Computed values

1. H6MnRbZn in P-6m2: r2SCAN energy offset ΔE to the next same-spin valence band 1.70 eV
2. NiFe2Cl8 in C2/m: r²SCAN+U+rVV10 energy offset ΔE to the next same-spin valence band 0.00 eV
3. MgNiO7P2 in P21/c: r²SCAN+U energy offset ΔE to the next same-spin valence band 0.00 eV
4. F2FeO8P2V in P-1: r²SCAN+U energy offset ΔE to the next same-spin valence band 0.11 eV
5. BiMnVO5 in P-1: r²SCAN+U energy offset ΔE to the next same-spin valence band 0.03 eV
6. AgCuF6Ni in P-31c: r²SCAN+U energy offset ΔE to the next same-spin valence band 0.00 eV
7. Ac2Te6Tl3U in C2/m: r²SCAN+rVV10 energy offset ΔE to the next same-spin valence band 0.00 eV
8. AlLi2Mn3O8 in C2/m: r²SCAN+U energy offset ΔE to the next same-spin valence band 1.79 eV